Computed values

Calculations on ZnO (P63mc) with Mo on 1.39% of the Zn sites (5.9×10²⁰ cm⁻³) (periodic array of neutral dopants, at the undoped r2SCAN lattice, site symmetry 3m, no spin-orbit coupling) with LAK on r2SCAN geometries (remark: not checked against measurements) yield a computed center of gravity of the majority-spin in-gap impurity band relative to the valence-band maximum of 0.67 eV, a computed low-energy edge of the spin-majority impurity band (IB) in the forbidden gap, measured from the VB top of 0.66 eV, a computed highest energy of the dopant-induced gap band in the majority spin channel with respect to the VBM of 0.67 eV, an occupied fraction of the impurity-derived majority-spin gap states of 100 %, a dopant (Mo) contribution to the spin-majority defect band in the gap of 68 % and a contribution from the neighbours of Mo to the impurity band in the band gap (majority spin) of 20 %.
Calculations on β-Ga2O3:Nb (C2/m, [Nb] = 6.3×10²⁰ cm⁻³, on 1.67% of Ga sites) (periodic array of neutral dopants, site beside 6 O, at the undoped r2SCAN lattice, site symmetry m, no spin-orbit coupling) with TASK on r2SCAN geometries (remark: not checked against measurements; dopant states pin the Fermi level, so the carrier count is an estimate) yield a computed center of gravity of the majority-spin in-gap impurity band relative to the valence-band maximum of 3.79 eV, a computed low-energy edge of the spin-majority impurity band (IB) in the forbidden gap, measured from the VB top of 3.78 eV, a computed highest energy of the dopant-induced gap band in the majority spin channel with respect to the VBM of 3.79 eV, an occupied fraction of the impurity-derived majority-spin gap states of 100 %, a dopant (Nb) contribution to the spin-majority defect band in the gap of 81 % and a contribution from the neighbours of Nb to the impurity band in the band gap (majority spin) of 9 %.